Calculated properties

GGA-PBE predicts that SnWO$_5$ [I4mm] (at 3 GPa) has a change in volume of -2.780 %.
SevenNet-l3i5 (machine-learned potential) gives MoCoNiSi$_6$ [I4mm] a formation energy of -0.39 eV/atom.